CuIn5Se4S4 in P-42m, no. 111, holes by r2SCAN with spin–orbit coupling (remark: The undoped crystal's own electrons and holes change the coefficient by 10 μV/K or more up to 10¹⁹ per cm³ at 600 K and up to 10²⁰ at 900 K, and the second set's often at heavier doping and lower temperature too. Those values, of which some even have their sign reversed, hang on the gap, and on giving electrons and holes the same relaxation time. r2SCAN usually makes a gap too narrow. HSE06 gives these bands a gap of 1.34 eV; The holes are so heavy that they may hop rather than move in bands, which the calculation assumes) -> Seebeck coefficient at 900 K (doping 1e+19 per cm³) -183 μV/K